DFT results

r²SCAN+D3(BJ) gives monoclinic Hf2TiSnTe5S3 (Pm) a volume of 28 Å³/atom.
DFT-HSE06 predicts that tetragonal Mg8S6TeSe (I-42m) has a volume of 24 Å³/atom.
MACE-MPA-0 (machine-learned potential) predicts that monoclinic SbNO (Cc) has a volume of 23 Å³/atom.
DFT-r2SCAN predicts that Cd2Pt2SiGe (Pmc21) has a volume of 17 Å³/atom.
DFT-r2SCAN predicts that tetragonal Li2TlAsS4 (I-42m) has a volume of 23 Å³/atom.
DFT-PBEsol predicts that trigonal NaLiZnTe2 (P3m1) has a volume of 26 Å³/atom.
DFT-PBEsol predicts that tetragonal ZrAgAl (I4mm) has a volume of 18 Å³/atom.
DFT-PBEsol predicts that Fe3RhPd2 (Cmmm) has a volume of 13 Å³/atom.
DFT-HSE06 predicts that orthorhombic BaMgY2O5 (Immm) has a volume of 14 Å³/atom.
MACE-MPA-0 (machine-learned potential) predicts that tetragonal MgVGe (P4/nmm) has a volume of 17 Å³/atom.
r²SCAN+rVV10 gives tetragonal IrNi2Ge2Si (P4mm) a volume of 14 Å³/atom.
DFT-PBEsol predicts that tetragonal Cu2PdCo4Pt (P4/mmm) has a volume of 12 Å³/atom.